vdW-DF3-opt2 gives Bi2 Co1 Ni1 Zr2 (#115) a cell volume per atom of 19.9 Å^3/atom.